compound	symmetry	functional	result
In6SnTe10	#5	r2SCAN+rVV10	electron effective mass along b 0.31 m0; effective mass of electrons at an angle of 12° to [101] 0.47 m0; electron effective mass along a direction 23° from [001] 1.3 m0
C12H19CuN5O2S	#2	r2SCAN+rVV10	electron effective mass at 4° from the b axis 48 m0
SrZrO3	#148	r2SCAN meta-GGA	in-plane (ab) electron effective mass 2.0 m0; electron m* (∥ c) 2.0 m0
RbNbSi3O9	#188	r2SCAN meta-GGA	electron m* (∥ c) 1.2 m0
ordered Ga0.8Al0.2Sb	#160	r2SCAN+rVV10	in-plane (ab) electron effective mass 0.049 m0; electron m* (∥ c) 0.066 m0
Na3Ca2NbS6	#12	r2SCAN meta-GGA	electron effective mass m_e* at 3° from a 1.1 m0; electron effective mass along b 1.3 m0; m_e* (3° from c*) 1.7 m0
Ag3PO4	#31	r2SCAN meta-GGA	electron effective mass along [100] 0.45 m0; electron effective mass along b 0.48 m0; electron m* (∥ c) 0.54 m0
NiF3	#5	r2SCAN+U	effective mass of electrons at an angle of 8° to [10−1] 1.5 m0; effective mass of electrons at an angle of 3° to [101] 3.6 m0; electron effective mass along b 4.4 m0